First-principles data

| compound | symmetry | case | theory | remark | minimum eigenvalue of the elastic dipole tensor P(q = +3), electron chemical potential at the VBM (positive for a defect that expands the host) [eV] | second-largest principal value of the elastic dipole tensor P_ij at q = +3 with the Fermi level at the valence band edge (positive sign for expansion) [eV] | highest principal component of the elastic dipole tensor, P_max (charge state +3, Fermi level at the valence band maximum, positive for expansion of the host) [eV] |
|---|---|---|---|---|---|---|---|
| monoclinic hafnium dioxide | P21/c | N–In complex (N_O–In_Hf), most favourable atomic arrangement for each defect charge | r2SCAN meta-GGA | the supercell may bias an open shell's anisotropy; not checked against measurements | 5.8 | 13.2 | 17.0 |